Calculated properties

monoclinic HfO2 (P2_1/c, No. 14), Cu(i)–Lu(Hf), charge 0, atom: Lu with 7 O at 2.20 to 2.30 Å and 1 Cu at 2.70 Å, part of the defect; r2SCAN; ground-state Bader charge of Lu 2.17 e